Simulation summary

ZnCu4S4Te (I-4) | hybrid DFT (HSE06) | computed electronic band gap: 0.0 eV